Crystal & Case & Theory & Remark & Gibbs energy of the intermediate relative to the separated reactants (adduct, 25 °C) [kJ/mol] \\
\hline
aqueous reaction Si(OSiH$_3$)$_3$-CH$_3$ + H2O (Si–C cleavage, low-k organosilicate cluster model) & 3 further explicit waters, in pure water, associative path & LC-ωPBE-D3(BJ)/SMD//B3LYP-D4 & this method missed its lab check; a structure keeps a stray imaginary mode & 100.1 \\